Formula  Symmetry  System  Method  Remark  Formation energy [eV]
Pd7Ag  #225  neutral Ag-site vacancy, silver-rich, 32 atoms/cell  PET-OMat-S (machine-learned potential)  -  1.20
Si3C  #164  neutral C on the Si site (next to 3 C), silicon-rich, 32 atoms/cell  PBEsol+D3(BJ)  doubtful: it includes the strain energy of another functional's geometry  3.77
Ge8S3Se4Te  #6  neutral Se-site vacancy (site 4 of 4), 32 atoms per supercell, pure elements as reference  LDA  doubtful: it includes the strain energy of another functional's geometry  2.41
Mg4SnSiO8  #12  neutral Si self-interstitial, 28 atoms per supercell, pure elements as reference  PBEsol  -  3.72
LaAl3Si  #107  neutral Al on the Si site, 25 atoms per supercell, pure elements as reference  MACE-MPA-0 (machine-learned potential)  -  -0.07
SnMoSe4  Cm  neutral Mo vacancy, 36-atom cell, from the pure elements  r2SCAN  doubtful: it includes the strain energy of another functional's geometry  2.38
CaY6Se8  #225  neutral Ca-site vacancy, 60 atoms per supercell, pure elements as reference  PET-OMat-S (machine-learned potential)  -  2.25
KCuH2  #12  neutral Cu-site vacancy, 32 atoms per supercell, pure elements as reference  r2SCAN  -  1.37